Relaxed structures from a DFT study of an As vacancy near the interface of HfO2 on GaAs(110)

They can include metastable forms and reference structures, such as a clean host or a free molecule. Learned potentials proposed many of the starting structures, and made any amorphous part.

A periodic cell (As47Ga48H4Hf39O78, charge -3), relaxed in r2SCAN:
216
Lattice="11.3358 0 0 0 12.0234 0 -0.0142 0.5917 27.5038" pbc="T T T"
As 7.052 0.143 0.05
Ga 8.183 2.323 0.1
As 6.861 4.419 0.264
As 1.281 0.138 0.359
Ga 2.85 2.091 0.492
As 1.338 4.07 0.465
Ga 8.712 10.395 0.499
Ga 8.514 6.172 0.634
Ga 2.699 10.179 0.585
As 1.325 8.098 0.739
As 7.344 8.334 0.672
Ga 2.661 6.045 0.801
As 9.814 2.221 2.247
Ga 5.867 0.232 2.274
Ga 5.681 4.215 2.444
As 4.325 10.277 2.417
Ga 0.024 0.269 2.45
As 4.305 2.163 2.485
Ga -0.001 4.117 2.526
As 4.32 6.239 2.547
As 9.951 6.168 2.592
Ga 5.715 8.268 2.551
As 9.962 10.28 2.59
Ga 11.272 8.229 2.723
As 7.083 0.225 4.436
Ga 8.54 2.211 4.397
As 1.425 0.263 4.485
Ga 2.917 2.216 4.531
As 1.442 4.197 4.536
As 7.079 4.191 4.475
Ga 2.864 10.285 4.457
Ga 2.854 6.22 4.55
Ga 8.491 6.192 4.571
As 1.458 8.248 4.603
As 7.103 8.232 4.558
Ga 8.5 10.264 4.563
Ga 5.675 0.24 6.473
Ga 0.02 0.25 6.535
As 9.923 2.241 6.465
Ga 5.675 4.212 6.52
Ga 5.65 8.253 6.549
As 4.235 10.266 6.493
As 9.939 10.259 6.548
As 4.236 2.229 6.587
Ga 0.05 4.225 6.62
As 4.254 6.221 6.56
As 9.927 6.221 6.555
Ga 0.006 8.24 6.599
As 7.088 0.237 8.472
Ga 8.524 2.246 8.53
As 7.069 4.227 8.529
As 7.088 8.271 8.525
Ga 2.803 10.269 8.526
As 1.386 0.248 8.574
Ga 2.8 2.264 8.632
Ga 2.827 6.204 8.596
Ga 8.489 6.242 8.569
As 1.427 8.226 8.576
Ga 8.527 10.261 8.575
As 1.355 4.248 8.721
Ga 5.612 0.266 10.454
As 9.961 2.306 10.532
Ga 5.587 4.206 10.525
Ga 5.641 8.308 10.511
As 4.179 10.276 10.536
Ga 11.32 0.271 10.644
As 9.853 6.226 10.573
As 4.285 6.286 10.565
Ga 0.003 8.169 10.597
As 9.982 10.22 10.566
As 4.138 2.232 10.68
Ga 0.068 4.319 11.005
As 7.248 12.214 12.297
Ga 8.499 2.288 12.499
As 7.015 4.217 12.496
Ga 8.365 6.26 12.546
As 6.986 8.267 12.528
Ga 8.534 10.137 12.548
Ga 2.656 10.23 12.533
As 1.419 8.153 12.603
Ga 2.966 6.188 12.666
As 1.373 12.259 12.685
Ga 2.759 2.282 12.884
Ga 1.52 4.368 13.117
H 11.112 2.986 13.878
Ga 5.622 12.055 13.989
Ga 11.051 8.055 14.389
As 9.925 2.296 14.53
Ga 5.65 4.158 14.53
As 9.7 6.05 14.496
As 4.077 10.221 14.46
Ga 5.69 8.339 14.618
Ga 11.07 12.182 14.562
As 4.384 2.014 14.712
As 9.761 10.152 14.703
As 4.375 6.262 14.837
O 1.231 5.043 14.924
O 6.412 11.493 15.648
H 6.61 8.642 15.842
O 6.944 4.177 16.018
O 0.456 7.931 16.257
O 0.17 0.557 16.477
Hf 1.526 6.059 16.482
Hf 8.314 5.593 16.708
Hf 4.427 11.862 16.688
O 8.675 8.008 17.228
Hf 10.344 9.054 17.277
Hf 7.4 11.639 17.306
O 8.528 1.311 17.407
Hf 10.393 2.259 17.431
O 9.012 3.778 17.375
O 2.865 4.698 17.36
O 2.76 10.642 17.449
O 5.919 1.15 17.455
O 6.516 6.399 17.509
O 3.1 1.067 17.557
Hf 6.979 2.838 17.589
Hf 4.606 5.761 17.714
O 3.232 7.299 17.711
O 0.2 5.391 17.785
O 9.113 10.686 17.883
O 5.086 3.7 17.959
O 5.425 10.546 18.037
Hf 1.273 12.075 18.06
O 1.043 2.392 18.154
Hf 3.131 2.943 18.323
Hf 3.565 9.148 18.489
O 0.23 10.256 18.627
O 8.756 5.991 18.694
Hf 7.506 7.664 18.874
O 10.727 0.852 19.034
O 10.649 7.826 18.97
O 5.36 8.209 19.332
O 7.277 11.854 19.398
Hf 10.602 5.778 19.475
O 7.204 3.2 19.621
O 10.457 3.495 19.695
Hf 9.275 11.636 19.733
O 4.891 5.395 19.864
O 2.144 8.819 19.881
O 7.752 9.39 19.918
O 1.894 0.668 20.003
O 4.319 2.131 20.036
O 2.205 3.785 19.953
Hf 6.017 10.41 20.103
O 3.865 10.479 20.181
Hf 0.171 8.972 20.33
Hf 0.689 2.374 20.415
Hf 5.51 3.541 20.788
O 7.273 6.878 20.754
Hf 8.798 3.412 20.924
O 0.673 6.409 20.922
O 8.978 1.296 20.974
Hf 5.27 6.953 21.132
O 10.266 10.501 21.052
Hf 3.522 0.538 21.172
O 9.43 5.323 21.157
O 5.5 11.915 21.447
Hf 2.265 5.191 21.484
O 3.318 7.086 21.531
O 10.016 7.99 21.713
O 5.252 8.975 21.816
Hf 3.084 9.198 21.77
O 0.102 1.301 22.098
O 0.933 3.688 22.076
O 4.089 4.27 22.122
O 7.217 4.396 22.052
O 1.118 8.903 22.25
O 2.883 1.831 22.542
O 5.938 2.315 22.526
Hf 8.22 6.336 22.477
O 8.013 11.262 22.481
O 3.073 11.089 22.612
Hf 9.301 9.647 22.747
Hf 9.575 0.868 22.93
O 9.32 3.019 22.857
O 5.886 6.606 23.077
Hf 0.194 7.234 23.059
O 7.752 8.409 23.245
Hf 6.347 12.307 23.221
O 1.732 5.866 23.324
O 9.998 6.035 23.588
Hf 0.945 2.406 23.707
Hf 4.21 3.055 23.815
Hf 5.825 8.713 23.824
O 10.263 11.147 23.806
Hf 7.576 3.267 23.946
O 3.556 8.862 23.942
O 7.862 1.262 24.124
O 10.266 8.586 24.209
O 5.63 10.674 24.197
O 4.671 1.015 24.398
O 7.797 5.402 24.422
O 3.983 5.125 24.644
Hf 3.511 11.454 24.55
O 10.725 1.467 24.652
O 1.781 12.469 24.703
O 2.451 3.24 24.775
O 5.872 3.597 24.903
O 0.187 4.248 24.917
Hf 5.793 5.756 25.073
Hf 2.041 5.274 25.245
O 0.928 7.283 25.154
Hf 9.809 5.119 25.358
O 0.992 9.871 25.378
Hf 0.039 11.714 25.425
O 5.71 7.686 25.492
Hf 2.597 8.571 25.667
O 8.773 3.445 25.777
Hf 10.768 8.605 26.1
O 3.469 10.357 26.31
O 3.146 6.782 26.423
O 9.76 6.799 26.575
O 10.031 10.452 26.618
H 3.878 2.667 26.832
H 6.424 8.881 26.982

A periodic cell (As47Ga48H4Hf39O78, charge +1), relaxed in r2SCAN:
216
Lattice="11.3358 0 0 0 12.0234 0 -0.0142 0.5917 27.5038" pbc="T T T"
As 7.045 0.123 0.024
Ga 8.194 2.284 0.106
As 1.246 0.121 0.311
As 6.889 4.384 0.294
Ga 2.826 2.066 0.456
As 1.319 4.051 0.469
Ga 8.69 10.378 0.492
Ga 8.506 6.164 0.637
Ga 2.655 10.165 0.576
As 1.289 8.091 0.727
As 7.336 8.319 0.667
Ga 2.623 6.04 0.81
Ga 5.848 0.208 2.228
As 9.813 2.198 2.234
Ga 0.013 0.249 2.41
As 4.296 2.138 2.443
Ga 5.662 4.19 2.427
As 4.314 10.258 2.38
Ga 11.316 4.099 2.51
As 4.315 6.219 2.527
Ga 5.699 8.25 2.519
As 9.956 6.153 2.579
As 9.958 10.267 2.572
Ga 11.256 8.217 2.705
As 1.434 0.236 4.437
As 7.085 0.201 4.391
Ga 8.526 2.187 4.35
As 7.082 4.172 4.446
Ga 2.874 10.267 4.406
Ga 2.918 2.186 4.469
As 1.46 4.175 4.501
Ga 2.857 6.204 4.517
Ga 8.483 6.173 4.519
As 7.106 8.212 4.52
Ga 8.494 10.243 4.52
As 1.477 8.232 4.564
Ga 5.697 0.213 6.411
As 9.936 2.213 6.416
As 4.267 10.242 6.439
Ga 0.024 0.217 6.455
As 4.268 2.205 6.512
Ga 0.037 4.202 6.522
Ga 5.688 4.195 6.464
As 4.276 6.203 6.532
As 9.953 6.21 6.49
Ga 0.03 8.226 6.532
Ga 5.67 8.231 6.493
As 9.952 10.226 6.503
As 7.146 0.202 8.404
Ga 8.546 2.225 8.448
Ga 2.863 10.256 8.449
As 1.419 0.209 8.491
Ga 2.823 2.2 8.495
As 7.107 4.213 8.47
Ga 2.853 6.222 8.537
Ga 8.51 6.225 8.457
As 1.468 8.229 8.519
As 7.106 8.238 8.484
Ga 8.568 10.22 8.522
As 1.434 4.226 8.606
Ga 5.754 12.221 10.397
Ga 0.054 0.23 10.531
As 4.293 2.207 10.463
As 9.959 2.221 10.501
Ga 5.714 4.206 10.489
As 9.884 6.266 10.48
Ga 0.057 8.191 10.504
Ga 5.684 8.28 10.473
As 10.013 10.214 10.535
As 4.246 10.257 10.465
Ga 11.259 4.268 10.569
As 4.291 6.212 10.553
H 0.514 4.379 12.251
As 7.315 12.253 12.301
Ga 8.372 6.295 12.404
Ga 8.606 2.313 12.55
As 7.106 4.221 12.463
As 7.041 8.311 12.477
Ga 2.783 10.21 12.46
Ga 8.606 10.184 12.536
Ga 3.258 1.754 12.59
As 1.435 8.144 12.57
As 1.406 12.23 12.614
Ga 3.273 6.558 12.754
Ga 11.305 4.5 14.032
Ga 5.677 12.059 13.982
As 9.688 6.27 14.408
Ga 11.168 8.233 14.434
As 4.12 10.226 14.431
As 10.09 2.443 14.525
Ga 5.773 4.177 14.501
Ga 5.716 8.346 14.539
As 4.366 2.111 14.645
Ga 11.169 12.306 14.595
As 9.837 10.257 14.667
As 4.427 6.222 14.816
O 1.312 5.238 15.035
O 6.438 11.618 15.634
H 6.635 8.551 15.776
O 7.035 4.128 15.943
O 0.425 8.041 16.289
O 0.138 0.597 16.49
Hf 8.34 5.606 16.749
Hf 1.565 6.228 16.684
Hf 4.384 11.875 16.693
O 8.665 7.88 17.198
O 8.998 3.804 17.392
O 6.519 6.279 17.422
Hf 10.253 9.041 17.355
Hf 7.267 11.609 17.4
O 3.084 1.161 17.477
O 5.852 1.173 17.488
Hf 10.357 2.293 17.466
O 2.74 10.713 17.502
O 8.512 1.294 17.576
Hf 6.925 2.861 17.61
O 2.858 4.882 17.579
O 3.175 7.444 17.612
O 5.07 3.773 17.82
O 0.143 5.519 17.814
O 5.382 10.488 17.85
O 9.002 10.641 17.817
Hf 4.615 5.913 17.994
O 1.053 2.47 18.132
Hf 1.292 12.162 18.063
Hf 3.167 3.011 18.35
Hf 3.678 9.238 18.508
O 8.715 5.961 18.749
O 0.058 10.405 18.715
Hf 7.399 7.563 18.923
O 10.653 7.891 19.031
O 10.787 0.956 19.057
O 5.241 7.742 19.205
O 7.293 11.803 19.486
O 7.144 3.206 19.648
Hf 10.577 5.83 19.56
Hf 9.371 11.684 19.611
O 10.443 3.542 19.692
O 2.141 9.027 19.874
O 7.664 9.273 19.852
O 1.91 0.697 19.981
O 4.304 2.152 20.027
O 2.208 3.781 20
O 4.886 5.222 19.955
O 4.167 10.359 20.231
Hf 0.688 2.422 20.399
Hf 0.151 9.096 20.386
Hf 6.258 10.489 20.608
O 7.219 6.823 20.814
Hf 5.512 3.441 20.944
Hf 8.776 3.418 20.915
O 8.966 1.267 20.952
O 0.654 6.378 20.98
O 10.136 10.583 21.098
Hf 3.467 0.589 21.239
O 9.399 5.321 21.193
Hf 5.234 6.774 21.268
Hf 2.244 5.165 21.544
O 3.271 7.063 21.457
O 5.413 12.121 21.577
O 10.03 8.041 21.703
Hf 3.117 9.162 21.758
O 5.284 8.815 21.862
O 0.164 1.287 22.072
O 0.894 3.691 22.102
O 7.213 4.347 22.098
O 4.099 4.293 22.222
O 1.132 8.902 22.245
O 7.515 10.848 22.313
O 2.895 1.872 22.59
Hf 8.178 6.271 22.559
O 3.047 11.065 22.58
O 5.922 2.325 22.693
Hf 9.185 9.585 22.749
O 9.314 3.005 22.84
Hf 9.668 0.911 22.858
Hf 0.182 7.244 23.073
O 5.857 6.505 23.182
O 7.734 8.266 23.331
O 1.753 5.885 23.371
Hf 6.252 12.275 23.375
O 9.984 6.039 23.61
Hf 0.949 2.418 23.736
O 10.018 11.153 23.805
Hf 4.216 3.056 23.95
Hf 5.799 8.654 23.901
O 3.529 8.81 23.94
O 7.899 1.144 24.027
Hf 7.583 3.192 23.991
O 10.241 8.598 24.195
O 5.528 10.61 24.285
O 4.597 0.97 24.486
O 7.802 5.33 24.47
O 10.71 1.46 24.606
Hf 3.416 11.405 24.564
O 1.712 12.45 24.673
O 2.422 3.223 24.838
O 3.994 5.061 24.774
O 0.175 4.231 24.91
O 5.91 3.543 25.008
Hf 5.809 5.695 25.189
O 0.878 7.28 25.17
Hf 2.02 5.261 25.287
O 0.949 9.88 25.338
Hf 9.8 5.089 25.378
Hf 11.293 11.68 25.398
O 5.687 7.634 25.561
Hf 2.549 8.546 25.665
O 8.797 3.375 25.785
Hf 10.725 8.583 26.095
O 3.412 10.324 26.314
O 3.103 6.778 26.434
O 9.734 6.784 26.575
O 10.002 10.439 26.612
H 3.878 2.644 26.817
H 6.415 8.868 26.978

A periodic cell (As47Ga48H4Hf39O78, charge -1), relaxed in r2SCAN:
216
Lattice="11.3358 0 0 0 12.0234 0 -0.0142 0.5917 27.5038" pbc="T T T"
As 7.05 0.123 0.031
Ga 8.202 2.288 0.103
As 1.244 0.118 0.314
As 6.886 4.386 0.283
Ga 2.828 2.064 0.466
As 1.319 4.053 0.466
Ga 8.696 10.376 0.497
Ga 8.51 6.16 0.634
Ga 2.659 10.162 0.575
As 1.285 8.091 0.721
As 7.336 8.317 0.671
Ga 2.626 6.043 0.806
Ga 5.85 0.206 2.244
As 9.813 2.197 2.237
Ga 0.015 0.245 2.424
Ga 5.663 4.189 2.429
As 4.31 10.255 2.387
As 4.291 2.136 2.456
Ga 11.321 4.098 2.521
As 4.309 6.217 2.533
Ga 5.699 8.248 2.535
As 9.953 6.151 2.581
As 9.955 10.262 2.582
Ga 11.261 8.214 2.717
As 7.078 0.196 4.408
Ga 8.525 2.183 4.365
As 7.075 4.169 4.449
Ga 2.869 10.264 4.427
As 1.426 0.233 4.456
Ga 2.916 2.183 4.499
As 1.452 4.173 4.518
Ga 2.856 6.201 4.541
Ga 8.481 6.172 4.534
As 7.096 8.211 4.541
Ga 8.496 10.239 4.548
As 1.469 8.229 4.583
Ga 5.684 0.207 6.441
As 9.931 2.203 6.425
Ga 0.026 0.211 6.5
As 4.252 2.202 6.544
Ga 5.678 4.193 6.48
As 9.946 6.212 6.501
Ga 5.652 8.231 6.527
As 4.242 10.241 6.464
As 9.944 10.221 6.536
Ga 0.03 4.197 6.559
As 4.258 6.198 6.557
Ga 0.032 8.222 6.577
As 7.113 0.188 8.439
As 1.403 0.215 8.54
Ga 8.52 2.204 8.455
As 7.119 4.21 8.458
Ga 8.478 6.247 8.461
As 7.065 8.246 8.526
Ga 2.831 10.245 8.495
Ga 2.831 2.205 8.573
As 1.411 4.223 8.64
Ga 2.872 6.205 8.614
As 1.45 8.207 8.568
Ga 8.558 10.215 8.575
Ga 5.667 4.216 10.431
Ga 5.681 12.231 10.433
As 4.264 2.219 10.547
As 9.914 2.199 10.501
As 9.833 6.301 10.481
Ga 5.603 8.225 10.525
As 4.21 10.241 10.504
Ga 0.069 0.244 10.638
Ga 11.152 4.276 10.558
As 4.234 6.177 10.647
Ga 0.089 8.177 10.625
As 10.027 10.209 10.581
H 0.278 4.387 12.254
As 7.283 12.224 12.301
Ga 8.318 6.271 12.412
Ga 8.532 2.306 12.536
As 7.037 4.212 12.463
As 6.995 8.292 12.511
Ga 2.709 10.194 12.496
As 1.533 0.399 12.629
As 1.55 7.928 12.597
Ga 8.579 10.157 12.561
Ga 3.026 2.623 12.69
Ga 3.008 5.492 12.88
Ga 11.203 4.483 14.019
Ga 5.617 12.089 13.96
As 9.651 6.297 14.414
Ga 11.214 8.224 14.35
As 4.091 10.225 14.445
As 10.039 2.398 14.507
Ga 11.234 12.307 14.493
Ga 5.77 4.15 14.576
Ga 5.641 8.293 14.565
As 4.39 2.101 14.654
As 9.89 10.255 14.654
As 4.408 6.165 14.872
O 1.252 5.183 15.02
O 6.435 11.62 15.614
H 6.563 8.548 15.804
O 7.096 4.101 15.973
O 0.441 8.021 16.262
O 0.177 0.588 16.445
Hf 1.577 6.226 16.63
Hf 8.381 5.575 16.744
Hf 4.392 11.888 16.665
O 8.691 7.886 17.196
Hf 10.279 9.04 17.307
Hf 10.374 2.244 17.37
O 9.069 3.787 17.406
O 6.568 6.261 17.435
Hf 7.268 11.584 17.364
O 3.096 1.157 17.489
O 5.872 1.155 17.501
O 8.524 1.272 17.548
O 2.747 10.714 17.492
Hf 6.945 2.836 17.609
O 2.86 4.879 17.569
O 3.185 7.452 17.59
O 5.09 3.762 17.824
O 0.181 5.542 17.814
O 5.395 10.487 17.848
O 9.011 10.629 17.809
Hf 4.627 5.916 17.902
Hf 1.304 12.166 18.036
O 1.056 2.475 18.113
Hf 3.181 3.019 18.324
Hf 3.691 9.242 18.477
O 8.751 5.96 18.747
O 0.073 10.413 18.693
Hf 7.431 7.559 18.894
O 10.794 0.966 19.024
O 10.68 7.899 19.016
O 5.258 7.744 19.18
Hf 10.607 5.834 19.549
O 7.31 11.809 19.471
O 7.168 3.206 19.643
Hf 9.38 11.691 19.575
O 10.485 3.584 19.746
O 7.665 9.27 19.846
O 4.89 5.221 19.94
O 2.154 9.025 19.859
O 1.913 0.689 19.972
O 4.315 2.151 20.026
O 2.225 3.779 19.987
O 4.166 10.374 20.213
Hf 0.7 2.427 20.372
Hf 0.162 9.113 20.357
Hf 6.264 10.497 20.57
O 7.236 6.827 20.796
O 8.984 1.281 20.937
Hf 8.799 3.433 20.906
Hf 5.522 3.454 20.915
O 0.668 6.373 20.991
O 10.143 10.598 21.076
Hf 3.477 0.584 21.215
O 9.403 5.343 21.195
Hf 5.248 6.791 21.211
Hf 2.269 5.161 21.533
O 3.285 7.066 21.454
O 5.423 12.121 21.563
O 10.044 8.053 21.684
Hf 3.124 9.164 21.735
O 5.288 8.829 21.84
O 0.178 1.289 22.057
O 0.933 3.685 22.101
O 7.223 4.348 22.091
O 4.104 4.273 22.218
O 1.141 8.909 22.23
O 7.527 10.856 22.294
Hf 8.181 6.276 22.542
O 2.91 1.852 22.59
O 3.059 11.062 22.569
O 5.938 2.325 22.682
Hf 9.195 9.593 22.723
Hf 9.682 0.915 22.834
O 9.33 3.011 22.834
Hf 0.194 7.245 23.049
O 5.862 6.511 23.149
O 7.743 8.276 23.312
O 1.769 5.889 23.363
Hf 6.268 12.273 23.353
O 9.991 6.052 23.606
Hf 0.973 2.407 23.719
O 10.031 11.157 23.787
Hf 4.229 3.048 23.935
Hf 5.805 8.651 23.872
O 3.534 8.818 23.933
O 7.913 1.144 24.012
Hf 7.589 3.191 23.97
O 10.246 8.605 24.178
O 5.543 10.608 24.269
O 4.615 0.964 24.479
O 7.809 5.33 24.455
Hf 3.434 11.398 24.549
O 10.726 1.46 24.592
O 1.725 12.44 24.668
O 2.436 3.219 24.831
O 4.003 5.06 24.763
O 0.187 4.234 24.901
O 5.92 3.543 24.995
Hf 5.82 5.697 25.16
O 0.882 7.282 25.157
Hf 2.029 5.259 25.274
O 0.95 9.879 25.332
Hf 9.809 5.09 25.364
Hf 11.299 11.681 25.387
O 5.702 7.634 25.537
Hf 2.55 8.547 25.654
O 8.804 3.377 25.776
Hf 10.725 8.582 26.077
O 3.415 10.325 26.305
O 3.106 6.78 26.425
O 9.736 6.784 26.564
O 10.002 10.44 26.601
H 3.876 2.639 26.823
H 6.416 8.87 26.981

A periodic cell (As47Ga48H4Hf39O78, net moment 1 μB), relaxed in r2SCAN:
216
Lattice="11.3358 0 0 0 12.0234 0 -0.0142 0.5917 27.5038" pbc="T T T"
As 7.035 0.132 0.001
Ga 8.193 2.294 0.083
As 1.235 0.129 0.305
As 6.88 4.39 0.284
Ga 2.813 2.071 0.449
As 1.307 4.063 0.441
Ga 8.682 10.39 0.472
Ga 8.491 6.176 0.622
Ga 2.641 10.169 0.567
As 1.272 8.1 0.717
As 7.322 8.333 0.656
Ga 2.61 6.054 0.793
Ga 5.83 0.21 2.204
As 9.797 2.199 2.206
Ga 0.001 0.252 2.404
As 4.278 2.142 2.436
Ga 5.644 4.196 2.414
As 4.292 10.263 2.374
Ga 11.293 4.106 2.468
As 4.299 6.228 2.51
Ga 5.684 8.259 2.509
As 9.933 6.16 2.569
As 9.941 10.272 2.558
Ga 11.239 8.222 2.694
Ga 8.498 2.182 4.316
As 1.409 0.236 4.44
As 7.059 0.196 4.364
As 1.448 4.179 4.433
As 7.058 4.172 4.433
Ga 2.852 10.262 4.407
Ga 2.901 2.181 4.468
Ga 2.841 6.216 4.501
Ga 8.456 6.176 4.513
As 7.086 8.219 4.51
Ga 8.479 10.246 4.51
As 1.444 8.234 4.559
Ga 5.665 0.198 6.384
As 9.898 2.205 6.373
Ga 0.003 4.197 6.417
As 4.236 10.23 6.439
Ga -0.002 0.206 6.468
As 4.251 2.197 6.509
Ga 5.665 4.198 6.461
As 4.255 6.208 6.507
As 9.917 6.21 6.486
Ga 0.001 8.224 6.539
Ga 5.659 8.225 6.495
As 9.912 10.223 6.508
As 7.066 0.182 8.396
Ga 8.462 2.194 8.38
As 1.476 4.226 8.423
As 1.397 0.193 8.499
Ga 2.832 2.168 8.522
As 7.058 4.22 8.48
Ga 8.468 6.228 8.47
As 1.425 8.207 8.518
As 7.051 8.233 8.519
Ga 2.832 10.22 8.467
Ga 8.525 10.214 8.54
Ga 2.911 6.25 8.578
Ga 11.061 4.227 10.049
As 9.903 2.166 10.406
Ga 5.63 12.21 10.387
As 4.213 2.219 10.54
Ga 5.568 4.254 10.459
As 9.891 6.264 10.507
Ga 5.566 8.16 10.508
As 4.194 10.22 10.489
As 9.998 10.2 10.538
Ga 0.108 8.198 10.589
Ga 0.069 12.232 10.583
As 4.09 6.206 10.699
As 7.26 12.166 12.213
Ga 8.482 2.251 12.405
As 7.007 4.17 12.435
Ga 8.379 6.155 12.459
As 7.029 8.197 12.473
Ga 8.567 10.104 12.528
Ga 2.689 10.204 12.484
As 1.452 0.358 12.638
As 1.534 8.015 12.551
Ga 2.978 2.402 12.704
Ga 2.725 4.93 13.572
Ga 5.67 12.008 13.945
As 9.829 2.237 14.404
Ga 11.232 8.18 14.371
As 4.098 10.196 14.418
As 9.667 6.241 14.508
Ga 5.633 8.257 14.498
Ga 11.168 12.265 14.536
As 4.438 2.022 14.622
Ga 5.811 4.082 14.588
As 9.867 10.197 14.628
Ga 11.044 4.262 14.823
As 4.46 6.094 14.921
O 1.383 5.212 14.952
O 6.483 11.578 15.59
H 6.533 8.44 15.761
O 7.104 4.077 15.98
O 0.475 8.043 16.258
O 0.194 0.644 16.425
H 11.284 3.777 16.392
Hf 1.664 6.307 16.694
Hf 4.401 11.881 16.658
Hf 8.359 5.572 16.796
O 8.686 7.913 17.226
Hf 10.284 9.046 17.335
Hf 10.406 2.29 17.355
Hf 7.282 11.586 17.359
O 5.873 1.138 17.476
O 3.126 1.166 17.481
O 8.99 3.767 17.492
O 6.579 6.261 17.463
O 2.759 10.727 17.495
O 8.521 1.257 17.553
Hf 6.971 2.818 17.634
O 2.882 4.874 17.563
O 3.191 7.456 17.608
O 5.111 3.765 17.833
O 5.399 10.47 17.817
O 9.026 10.631 17.797
O 0.294 5.673 17.892
Hf 4.655 5.896 17.936
Hf 1.322 12.203 18.048
O 1.122 2.451 18.168
Hf 3.211 3.016 18.352
Hf 3.718 9.271 18.497
O 0.078 10.462 18.695
O 8.782 5.991 18.769
Hf 7.441 7.582 18.928
O 10.808 1.014 19.017
O 10.693 7.95 19.041
O 5.268 7.748 19.188
O 7.315 11.805 19.468
Hf 10.631 5.877 19.599
Hf 9.395 11.734 19.555
O 7.168 3.202 19.668
O 10.524 3.636 19.752
O 2.166 9.063 19.867
O 7.688 9.279 19.885
O 1.929 0.673 19.989
O 4.333 2.154 20.037
O 2.255 3.798 20.004
O 4.907 5.221 19.959
O 4.2 10.383 20.217
Hf 0.722 2.446 20.378
Hf 0.174 9.174 20.375
Hf 6.292 10.515 20.609
O 7.242 6.83 20.812
O 8.998 1.308 20.919
Hf 5.538 3.456 20.946
Hf 8.818 3.458 20.9
O 0.682 6.391 21.03
O 10.142 10.649 21.078
Hf 3.49 0.595 21.234
O 9.413 5.369 21.217
Hf 5.257 6.796 21.232
O 3.294 7.08 21.45
Hf 2.288 5.171 21.553
O 5.436 12.134 21.59
O 10.07 8.089 21.677
Hf 3.138 9.176 21.744
O 5.3 8.835 21.854
O 0.191 1.305 22.056
O 0.948 3.703 22.111
O 7.235 4.356 22.099
O 4.119 4.289 22.241
O 1.155 8.936 22.241
O 7.537 10.877 22.317
O 2.923 1.866 22.602
Hf 8.182 6.287 22.566
O 3.076 11.071 22.58
O 5.946 2.334 22.705
Hf 9.201 9.609 22.722
Hf 9.693 0.924 22.818
O 9.34 3.021 22.825
Hf 0.205 7.266 23.052
O 5.872 6.517 23.164
O 7.749 8.289 23.315
O 1.79 5.917 23.377
Hf 6.276 12.286 23.383
O 9.998 6.077 23.616
Hf 0.976 2.421 23.724
O 10.041 11.17 23.781
Hf 5.812 8.661 23.889
O 3.543 8.82 23.938
O 7.931 1.156 24.015
Hf 4.238 3.057 23.959
Hf 7.604 3.2 23.971
O 10.247 8.624 24.177
O 5.549 10.616 24.288
O 4.619 0.976 24.502
O 7.821 5.338 24.468
O 10.727 1.471 24.584
Hf 3.437 11.413 24.561
O 1.728 12.452 24.673
O 2.438 3.229 24.841
O 4.013 5.063 24.786
O 0.193 4.244 24.89
O 5.937 3.551 25.006
Hf 5.829 5.702 25.174
O 0.875 7.296 25.165
Hf 2.035 5.268 25.275
O 0.949 9.892 25.334
Hf 9.822 5.104 25.369
Hf 11.296 11.694 25.379
O 5.711 7.639 25.55
Hf 2.545 8.557 25.649
O 8.818 3.389 25.781
Hf 10.72 8.596 26.074
O 3.411 10.331 26.311
O 3.104 6.795 26.425
O 9.728 6.8 26.569
O 9.994 10.455 26.594
H 3.875 2.647 26.82
H 6.397 8.884 26.971
